First-principles data

Compound & System & Theory & Remark & Result \\
\hline
reaction AlH3(N(CH3)3)* → AlH3* + N(CH3)3* on Al/Ni-terminated NiAl(110) precovered with 12.8 Al per nm² & 0.94 nm² surface supercell & harmonic transition-state theory on RPBE//rev-vdW-DF2 & only an estimate, as no saddle converged; may be too fast, as any rise to the separated fragments isn't counted & base-10 logarithm of the forward reaction rate constant in s⁻¹ at 200 °C 12.5; base-10 logarithm of the forward reaction rate constant in s⁻¹ at 300 °C 12.9; base-10 logarithm of the forward reaction rate constant in s⁻¹ at 400 °C 13.1; base-10 logarithm of the reactive sticking coefficient at 300 °C -1.6 \\
neutral Sc atom interacting with a neutral Re atom in vacuum & lowest-energy state found, with respect to the isolated atoms & scalar-relativistic ωB97M-V & not checked against measurements; lacks spin-orbit coupling, which matters here & interaction energy ΔE_int at 1.6 Å 4.576 eV; interaction energy ΔE_int at 1.8 Å 0.743 eV; interaction energy ΔE_int at 2 Å -0.711 eV \\
amorphous multicomponent oxide with In, Ga and Zn cations in a mole ratio of 5:1:6 & O atom (bonded to 3 In and 1 Zn at 2.00 to 2.26 Å), sample 4, generated by quenching, no defect introduced & LAK on r2SCAN geometries & such values missed their lab check; a learned potential made the glass & electric quadrupole coupling constant C_Q of the O-17 nucleus -1.46 MHz \\
amorphous multicomponent oxide with In, Ga and Zn cations in a mole ratio of 1:1:2 & Zn atom (bonded to 4 O; to 5 O without the defect; 3.86 Å from the defect) at an O vacancy holding two H (charge +2; as one H on metal and a hydroxyl; the missing O was bonded to 2 In and 2 Zn; nearest metals In at 2.0 Å, Zn at 2.5 Å, In at 2.8 Å, Zn at 3.1 Å and Zn at 3.5 Å) & LAK on r2SCAN geometries & such values missed their lab check; a learned potential made the glass; the sign means little, as η is near 1 & ⁶⁷Zn NQCC (C_Q) 15.1 MHz \\